r2SCAN, initial state alone run on Au1 La1 Sb2 (space group P4/nmm), element: Sb finished: average Sb 3d5/2 binding energy in the initial-state approximation = 527.31 eV, site-to-site spread (max − min) of Sb 3d5/2 binding energies in the initial-state approximation = 0.03 eV